Calculated properties

Crystal & Space group & Case & Method & Remark & Result \\
\hline
ZrSe & P4/nmm, no. 129 & at the lattice parameters of ZrS & mBEEF & doubtful & mean Fermi velocity 4.054 10⁵ m/s \\
ScTiNbAu & P4mm, no. 99 & - & PBEsol & doubtful & mean Fermi velocity 3.040 10⁵ m/s \\
HfNb2Au & P4/mmm & - & HSE06 & doubtful & mean Fermi velocity 3.564 10⁵ m/s \\
Au3Al & P4/mmm & - & HSE06 & doubtful & mean Fermi velocity 12.46 10⁵ m/s \\
Ti3Ge & Pm-3m, no. 221 & - & r2SCAN+SOC & doubtful & mean Fermi velocity 2.316 10⁵ m/s \\
BaLa & P-3m1, no. 164 & - & PBEsol & doubtful & mean Fermi velocity 2.252 10⁵ m/s \\
ordered AgSi0.5Sn0.5 & P4/mmm, no. 123 & at the lattice parameters of Ag2GaSn & r2SCAN+SOC & doubtful & mean Fermi velocity 11.09 10⁵ m/s \\
BaN2 & I4/mmm, no. 139 & at the lattice parameters of SrN2 & r2SCAN & doubtful: two programs disagree under PBEsol & mean Fermi velocity 6.298 10⁵ m/s \\
Zn2InGa & P4/mmm & - & HSE06 & doubtful & mean Fermi velocity 11.05 10⁵ m/s \\
AgYSn2 & P4/mmm, no. 123 & - & PBEsol & doubtful & mean Fermi velocity 6.326 10⁵ m/s \\
Mn3Co & Pm-3m, no. 221 & - & r2SCAN & doubtful & mean Fermi velocity 3.005 10⁵ m/s \\
Ca2PtAu & P4/mmm, no. 123 & - & HISS & - & mean Fermi velocity 8.741 10⁵ m/s \\
Ag3Cu & P4/mmm, no. 123 & - & PBEsol & doubtful & mean Fermi velocity 10.16 10⁵ m/s \\
SrScAg2 & P4/mmm, no. 123 & - & r2SCAN & - & mean Fermi velocity 4.222 10⁵ m/s; Drude plasma energy (mean over directions) 4.553 eV; Drude plasma energy (in the basal plane) 4.846 eV; Drude plasma energy (along c) 3.901 eV; resistivity times mean free path, ρλ (mean over directions) 11.09 10⁻¹⁶ Ω m²; resistivity times mean free path, ρλ (in the basal plane) 10.04 10⁻¹⁶ Ω m² \\
ZrIr2In & P4/mmm, no. 123 & - & vdW-DF2 & doubtful & mean Fermi velocity 5.244 10⁵ m/s \\
BaMg3 & Pmmm, no. 47 & - & LDA+SOC & doubtful & mean Fermi velocity 4.400 10⁵ m/s \\
LuAlSn & P-6m2 & - & PBEsol & doubtful & mean Fermi velocity 6.055 10⁵ m/s \\
Fe2SnGe & P4/mmm & - & LDA & doubtful & mean Fermi velocity 1.807 10⁵ m/s \\
AgCuAl2 & R3m, no. 160 & - & optB86b-vdW & doubtful & mean Fermi velocity 7.934 10⁵ m/s \\
Sr2AgCu & R3m, no. 160 & - & PBEsol & doubtful & mean Fermi velocity 4.497 10⁵ m/s; Drude plasma energy (along c) 3.894 eV; resistivity times mean free path, ρλ (along c) 19.90 10⁻¹⁶ Ω m² \\
Ti2C & P-3m1, no. 164 & - & PBEsol & doubtful & mean Fermi velocity 2.441 10⁵ m/s \\
MoAl & Fd-3m, no. 227 & - & LDA & doubtful & mean Fermi velocity 4.518 10⁵ m/s \\
L12 Pt3Cd & - & - & OFR2 & doubtful & mean Fermi velocity 4.021 10⁵ m/s \\
Ca2AgZn & P4/mmm & - & r2SCAN & doubtful & mean Fermi velocity 5.464 10⁵ m/s \\